hexagonal tungsten mononitride (P-6m2), +1% (10-10) biaxial strain
functional: DFT (PBEsol)
softest optical mode frequency at q = 0 (negative if unstable): 455.7 1/cm

Co4NiTa (F-43m)
functional: EAM (force field)
G_VRH: 65.28 GPa
VRH Young's modulus: 174.5 GPa
elastic tensor component C11: 241.9 GPa
elastic tensor component C12: 146.2 GPa
elastic tensor component C44: 80.39 GPa
Poisson's ratio νH in the Hill approximation: 0.337

CoLaH6 (R-3m)
functional: PET-OMat-S (machine-learned potential)
ΔEf: -0.42 eV atom⁻¹

ZrHf2S2Te3Se (Cm)
functional: rVV10
ΔEf: -1.17 eV atom⁻¹